rhombohedral PbZnF6 (R-3) by DFT-r2SCAN => enthalpy of formation -2.29 eV per atom